Computed values

According to DFT-PBEsol, MgSe [R3m] has a volume of 26.1 Å³ per atom. According to LAK, SnHf₃Ba₄O₁₂ [#123] has a volume of 14.7 Å³ per atom.